Simulation summary

AuRhSb$_{4}$ [No. 14] was studied in r2SCAN, where its volume equals 23.4 Å3/atom. Within r2SCAN, IrCoY$_{2}$B$_{2}$N$_{2}$ [No. 115] is found to have an yttrium 4d occupation number per atom of 1.6, a DOS-weighted average of E − E$_{F}$ over occupied Y 4d states of -3.95 eV, a cobalt 3d occupation number per atom of 7.9, a DOS-weighted average of E − E$_{F}$ over occupied Co 3d states of -1.70 eV, an iridium 5d occupation number per atom of 7.8 and a DOS-weighted average of E − E$_{F}$ over occupied Ir 5d states of -3.92 eV. Ce2AuP2O [P-1] was studied in r2SCAN, where its depth of the other spin channel's band edge below the valence band maximum equals 0.12 eV and its absolute difference between majority- and minority-spin CBM energies equals 0.06 eV. Within r2SCAN, La2Au3InGe4 [P-4m2] is found to have a total DOS at the Fermi energy calculated with SOC of 0.29 per eV per atom. Within r²SCAN+rVV10, Ca2AuSb [P4/mmm] is found to have a Fermi-level DOS projected onto Ca 3d orbitals (per eV per Ca atom) of 0.18, a Fermi-level DOS projected onto Au 5d orbitals (per eV per Au atom) of 0.018, a Fermi-level DOS projected onto Sb 5s orbitals (per eV per Sb atom) of 0.013 and a Fermi-level DOS projected onto Sb 5p orbitals (per eV per Sb atom) of 0.37. Within r²SCAN shifted to the HSE06 gap, Cs$_{3}$YP$_{2}$O$_{8}$ [No. 4] is found to have a lowest photon energy with direct absorption coefficient α$_{dir}$ ≥ 1 μm⁻¹ of 7.04 eV, a computed absorption threshold measured from the band-gap energy of 0.78 eV, a lowest photon energy with direct absorption coefficient α$_{dir}$ ≥ 10 μm⁻¹ of 7.47 eV, a linear absorption coefficient (direct transitions, 589 nm) of 0.00 per μm and an ideal solar cell efficiency for a 0.5 μm thick absorber with direct absorption only of 0.0 %. Rh$_{3}$YB$_{2}$ [No. 191] was studied in r2SCAN, where its volume-normalized absorption cross section of a small nanosphere in water (400–700 nm) equals 18 μm²/μm³ and its volume-normalized absorption cross section of a small nanosphere in water (700–1350 nm) equals 3.8 μm²/μm³. Cu$_{2}$YSb$_{2}$ [No. 63] was studied in r2SCAN, where its electronic density of states at the Fermi level N(E$_{F}$) equals 0.23 per eV per atom.